formula	symmetry	case	functional	remark	result
monoclinic (P21/c) HfO2 with Al on 12.5% of the cation sites and compensating vacancies on 3.12% of the O sites	-	clamped to the polar phase's (111) plane at 0% biaxial strain, in its own lowest orientation, one quasi-random Hf28Al4O62 cell	r2SCAN+rVV10	not checked against measurements	orientationally averaged static dielectric constant, clamped cell 21.0; clamped out-of-plane static permittivity, long axis ≈55° and twofold axis ≈55° from the film normal, normal within its acute angle 17.6; average ion-clamped dielectric constant ε∞ 4.35; lowest principal low-frequency permittivity at constant strain, electronic plus ionic 14.8; middle eigenvalue of the static dielectric tensor at fixed strain 19.3; largest principal static εr at constant strain 28.9
Ti(NEtMe)4 adsorbed on hydroxylated α-Al2O3(0001), with 15.3 bridging OH per nm²	-	molecular adsorption, coverage 0.73 nm⁻²	r2SCAN+rVV10	-	shortest non-bonded adsorbate C to surface H distance 2.45 Å; largest Δr(Ti–N) upon adsorption 0.018 Å
otherwise H-covered Si(111)	-	reaction GeH4(g) → GeH3* + H* (dissociative adsorption) at two neighbouring top atoms (bare Si and bare Si), 1.15 nm² cell	r2SCAN+rVV10	this method missed its lab check on barriers	Ea (relative to the adsorbed state) 0.09 eV; transition state energy with respect to the isolated reactants -0.07 eV; reverse reaction barrier 2.56 eV
SiO2 (amorphous, dried, strained and exposed Si, free OH: 1.4/nm²)	-	O atom (in C5H7O2; bonded to C, and to Si of the surface; O-C 1.27 Å, O-surface Si 1.92 Å) of reacted acetylacetone (enol) (split into C5H7O2 (on Si) and H (on O)), adsorption density 0.69 nm⁻²	HSE06 ΔSCF on r2SCAN+rVV10 geometries	its lab check passed, but had no case like this; one small patch, and a learned potential made the glass; the surface is metastable, as it has a lower form; other products may be lower	EB(O 1s) (adsorbate-free surface E_vac = 0, calibrated to one experimental line) 538.45 eV; XPS chemical shift of O 1s from the substrate component 0.29 eV
atomic F on the Si-terminated Mo3Si(110) surface	-	1.5 F atoms/nm², most stable site	rev-vdW-DF2	-	F height above the topmost atoms of the clean surface 1.75 Å; F–Si nearest-neighbour distance 1.65 Å; net charge on fluorine (Bader partitioning) -0.85 e
Ni(TMEDA)Cl2 + AlH(CH3)2 → NiH(TMEDA)Cl + Al(CH3)2Cl (ligand exchange, gas phase)	-	tmeda: tetramethylethylenediamine	PBE0-D3(BJ)//ωB97X-D3(BJ)	not checked against measurements; a ground state's spin is unsure	ΔH of reaction at 298 K -2.9 kJ mol⁻¹
h-boron nitride	-	zinc in an interstitial position (Zn(i))	DD-RSH-CAM	a lower state may be missing; this method missed its lab check	(1+/2+) defect level above the top of the valence band 3.30 eV; (1+/2+) defect level below the bottom of the conduction band 3.43 eV; (0/1+) defect level above the top of the valence band 3.88 eV; (0/1+) defect level below the bottom of the conduction band 2.85 eV; (1-/0) defect level above the top of the valence band 6.05 eV; (1-/0) defect level below the bottom of the conduction band 0.68 eV
amorphous InGaZnO4 cooled from the melt at 270 K/ps	-	In atom (neighbours O at 2.06, 2.09 and 2.19 Å; nearest metal In at 3.02 Å; 2.47 Å from the defect) with the most spin in its sphere at an O vacancy holding one H (charge 0; as H on metal; the missing O was bonded to 2 In and 2 Zn; nearest metals Zn at 1.9 Å, In at 2.0 Å, In at 2.5 Å, Zn at 2.8 Å and In at 3.5 Å)	LAK on r2SCAN geometries	a learned potential made the glass; this form is never the stable one in HSE06	s-projected atomic spin population (PAW sphere) 0.153 electrons; atomic p spin population (PAW sphere) 0.107 electrons; d component of the site-projected spin magnetisation (PAW sphere) 0.000 electrons
bare Mo(110)	-	reaction [C6H5N]H* + Mo(NtBu)2(NMe2)2 → [C6H5N]Mo(NtBu)2(NMe2)* + HNMe2 (Mo(NtBu)2(NMe2)2 = bis(tert-butylimido)bis(dimethylamido)molybdenum) at a full inhibitor layer of aniline (bound by aniline → C6H6N* + ½ H2; 2.6 per nm²), 1.54 nm² cell	r2SCAN+rVV10	not checked against measurements; from a constrained structure, not a true saddle	TS energy relative to separated reactants 0.69 eV; activation energy Ea referenced to the adsorbed state 1.64 eV
dipolar dissociation (DD) channel e⁻ + CHFClBr → H⁻ + [CFClBr]⁺ + e⁻ (gas phase)	-	-	PBE0-D3(BJ)//ωB97X-D3(BJ)	not checked against measurements	0 K thermochemical threshold energy 11.46 eV
tetragonal WSi2	I4/mmm	averaged over orientations, single crystal with fully diffuse surfaces	r2SCAN + spin-orbit coupling + a Boltzmann size-effect model	not checked against measurements; its bulk resistivity comes from a calculation that missed its lab check	line resistivity at 295 K (5 nm CD, aspect ratio 1) 120 μΩ-cm; line resistivity at 295 K (10 nm CD, aspect ratio 1) 66.1 μΩ-cm; line resistivity at 295 K (20 nm CD, aspect ratio 1) 38.7 μΩ-cm; line resistivity at 295 K (50 nm CD, aspect ratio 1) 21.9 μΩ-cm
the reaction AlH3Cl* + TiCl3* → TiHCl3* + AlH2Cl* on Al-terminated γ-TiAl(110)	-	-	r2SCAN+rVV10//rev-vdW-DF2	this method puts whole depositions too far uphill; a bond is so stretched that an adsorbate may be little more than its pieces; the energy of spin polarization is rev-vdW-DF2's; the slab's lower magnetic state isn't used	ΔrE for separately adsorbed species -0.32 eV
gaseous Ti(GeH3)Cl3⁻	-	doublet, anion of: trichloro(germyl)titanium	ωB97X-D3(BJ)	-	zero-point energy 0.701 eV; harmonic wavenumber of the lowest-frequency vibration 8 cm^-1; highest harmonic frequency ω_max 2054 cm^-1
F⁻ attack on a Si(OSiH3)(OH)2-OH cluster representing SiO2 with Si–O bond rupture in aqueous medium	-	3 additional explicit H₂O, etchant at 1 mol L⁻¹, associative reaction path	PBE0-D3(BJ)/SMD//B3LYP-D4	this method missed its lab check	ΔG‡(25 °C, largest rise from reactants or any earlier minimum) 77.2 kJ mol⁻¹; log₁₀(k_TST/s⁻¹) per bond (25 °C, [etchant] = 1 M) -0.7
hcp Ru (11-24)[1-100] symmetrical tilt grain boundary containing Co	-	substitutional at Ru site, 3.1 solute atoms/nm²	PBEsol + Landauer transport	the same calculation in r2SCAN missed its lab check on pure metals' clean boundaries; the functionals differ widely on the added resistance; what a magnetic solute adds depends strongly on the functional; the functionals differ on the solute's moment; may not be converged; its magnetic state is unsure	RA_↑ 1.44 fΩ m²; spin-down RA product 1.46 fΩ m²
beta-gallium oxide	C2/m	fluorine–nitrogen complex (F(O)–N(O)), most stable geometry for each charge state	DD-r2SCAN	not checked against measurements	defect relaxation volume for q = 0 4.2 Å3; formation energy sensitivity to equibiaxial tensile strain in the (001) plane for the defect with charge 0, ∂E_form/∂ε -81 meV/%; strain derivative of the defect formation energy under uniaxial tension along [100], charge state 0 -24 meV/%
reaction MoCl* → Mo* + Cl* on Mo/Si-terminated tetragonal MoSi2(110)	-	-	r2SCAN+rVV10//rev-vdW-DF2	the same calculation in rev-vdW-DF2 missed its lab check	forward barrier Ea,fwd, referenced to the adsorbed reactant 0.96 eV
Al	Fm-3m	interstitial N at the coherent twin boundary on (111)	RPBE on rescaled r2SCAN geometries (VASP)	not checked against measurements	segregation energy for the most stable site in the planar fault, with negative values meaning binding -0.005 eV
elementary step HCO* + * → CH* + O* on θ-CuAl2(001) with Al termination	-	-	harmonic transition-state theory on optB88-vdW//rev-vdW-DF2	the same calculation in rev-vdW-DF2 missed its lab check on barriers	log10 k_fwd (s⁻¹) at 200 °C 8.0; log10 k_fwd (s⁻¹) at 300 °C 8.9; log10 k_fwd (s⁻¹) at 400 °C 9.6; log₁₀(k_−1/s⁻¹), reverse step, per site with θ = 1 for each reacting adsorbate, T = 300 °C -9.3
AlH2Cp adsorbed on Al-terminated Al3Ta(110)	-	-	detailed balance with unit sticking on r2SCAN+rVV10//rev-vdW-DF2	the same calculation in rev-vdW-DF2 missed its lab check on binding energies	log10 of the desorption rate constant in s⁻¹ at 200 °C -10.3; log10 of the desorption rate constant in s⁻¹ at 300 °C -5.3; log10 of the desorption rate constant in s⁻¹ at 400 °C -1.9
gas-phase reaction Si(GeH3)(OMe)3 → Si(OMe)3 + GeH3	-	-	CCSD(T)//PBE0-D3(BJ)	-	bond dissociation enthalpy at 298 K 325.7 kJ mol⁻¹
gaseous SiF(NH3)	-	name: amminefluorosilicon	r2SCAN-D4//ωB97X-D3(BJ)	not checked against measurements	vertical IE 6.24 eV; adiabatic ionisation energy 6.13 eV; EA (adiabatic, anion made up of loosely associated fragments) 0.39 eV; VDE of the anion (dissociated into weakly bound fragments) 1.37 eV
amorphous TiO2 with 4.1 OH per nm²	-	reaction Ru(tmm)(CO)3 → Ru(tmm)(CO)2* + CO (Ru(tmm)(CO)3 = tricarbonyl(trimethylenemethane)ruthenium) at a full inhibitor layer of pyridine (bound by pyridine + H* → C5H6N*; 1.4 per nm²), 1.46 nm² cell, gas at 10 Pa	transition-state theory on optB88-vdW//r2SCAN+rVV10	not checked against measurements; one patch of a glass that a learned potential made; the reference layer relaxed to a lower form; the separated products may be too high; with estimated vibrations	Arrhenius desorption energy E_des of the gaseous product, T = 250 °C 0.26 eV; common logarithm of k_des in s⁻¹ for the volatile product at 250 °C 11.8
ordered In0.125Al0.875N	Cm	chromium substitutional on aluminum (Cr(Al)), ordered-alloy cell, site 4b, N coordination number 4, mean interatomic distance to these N atoms 1.89 Å	r2SCAN with HSE06 band edges	less sure for a partly filled d or f shell; the host's gap may be too narrow; this method missed its lab check	(1+/2+) defect level above the top of the valence band 0.74 eV; (1+/2+) defect level below the bottom of the conduction band 3.79 eV; (0/1+) defect level above the top of the valence band 2.66 eV; (0/1+) defect level below the bottom of the conduction band 1.87 eV; (1-/0) defect level above the top of the valence band 3.89 eV; (1-/0) defect level below the bottom of the conduction band 0.64 eV
an O vacancy near the interface of SiO2 on 4H-SiC(11-20)	-	3.0 Å into the amorphous SiO2 from interface 2, at a site bonded to 2 Si	HSE06	one site in one model; this method missed its lab check	Fermi level above the 4H-SiC VBM at which charge states +2 and 0 have equal formation energy 0.13 eV; +2/0 ionization level below the CBM of 4H-SiC 3.01 eV; (+2/0) charge transition level above the a-SiO2 VBM 2.30 eV; energy from the +2/0 transition level up to the amorphous SiO2 CBM 5.17 eV
adsorbate-free TiN(100)	-	reaction SiMe2(NMe2)2 → SiMe2(NMe2)* + NMe2* (dissociative adsorption), 1.16 nm² surface cell	RPBE//r2SCAN+rVV10	not checked against measurements; its electronic state is in doubt	adsorption energy prior to reaction, negative for binding 0.90 eV; energy change from the separated reactants to the product, at the best site located 0.81 eV
monoclinic (P21/c) Hf0.5Zr0.5O2 with Sc on 6.25% of the cation sites and Ta on 6.25% of the cation sites	-	stress-free, one quasi-random Hf14Zr14Sc2Ta2O64 cell	PBEsol	not checked against measurements	relative energy with respect to the ferroelectric Pca2_1 phase -57.2 meV per formula unit
amorphous HfO2 film on amorphous Al2O3	-	interstitial H (charge +1; 4.7 Å into the amorphous HfO2 from the interface; nearest its centre are H at 0.0 Å, O at 1.0 Å and O at 1.5 Å) in a stack	PBEsol on HSE06 geometries	atoms' shifts narrowly missed their lab check; one small model of the interface	initial-state contribution to the defect-induced O 1s binding-energy shift of an atom 1.0 Å from the defect's center 1.21 eV; initial-state contribution to the defect-induced O 1s binding-energy shift of an atom 1.5 Å from the defect's center 0.40 eV; initial-state contribution to the defect-induced Hf 4f binding-energy shift of an atom 2.3 Å from the defect's center 0.29 eV; initial-state contribution to the defect-induced Hf 4f binding-energy shift of an atom 2.5 Å from the defect's center 0.27 eV; initial-state contribution to the defect-induced O 1s binding-energy shift of an atom 2.5 Å from the defect's center 0.18 eV; initial-state contribution to the defect-induced O 1s binding-energy shift of an atom 2.7 Å from the defect's center 0.08 eV
amorphous HfO2 on amorphous InGaZnO4	-	In atom (bonded to 4 O at 2.03 to 2.17 Å; 2.6 Å into the amorphous InGaZnO4 from the interface) in a stack	PBEsol ΔSCF on HSE06 geometries	atoms' shifts narrowly missed their lab check; one small model of the interface	In 3d binding energy shift relative to the average inside the amorphous InGaZnO4 0.13 eV; In 3d binding-energy shift in the initial-state approximation, referenced to the mean line inside the amorphous InGaZnO4 layer 0.21 eV; electronic relaxation contribution to the In 3d BE shift from the average over interior indium atoms of the amorphous InGaZnO4 -0.08 eV
cubic indium phosphide	F-43m	-	HSE06 (partly with r2SCAN force constants) + 3- and 4-phonon and isotope scattering	not checked against measurements	mean inverse phonon lifetime at 0.5 THz and 300 K 1.2 ns⁻¹; mean inverse phonon lifetime at 1 THz and 300 K 5.3 ns⁻¹; mean inverse phonon lifetime at 1.5 THz and 300 K 4.6 ns⁻¹; mean inverse phonon lifetime at 2 THz and 300 K 17 ns⁻¹; mean inverse phonon lifetime at 3 THz and 300 K 25 ns⁻¹
hydroxylated (-111) surface of monoclinic HfO2 with 2.3 terminal and 2.3 bridging OH groups per nm²	-	Cl atom (in ClSi; bonded to Si, and to Hf of the surface) of reacted SiCl2 (split into ClSi (on Hf and O) and Cl (on Hf)), adsorption density 0.76 nm⁻²	r2SCAN+rVV10	other products may be lower	interatomic distance between bonded Cl and Si atoms 2.18 Å; adsorbate–substrate bond distance d(Cl–Hf) 2.90 Å; vertical distance above the highest heavy atom of the adsorbate-free surface 1.0 Å
amorphous In-Ga oxide (In:Ga = 1:1)	-	O atom (bonded to 3 In at 2.03 to 2.11 Å), defect-free, quenched sample 4	r2SCAN	such values missed their lab check; a learned potential made the glass	¹⁷O quadrupolar coupling constant C_Q 5.52 MHz; ηQ 0.67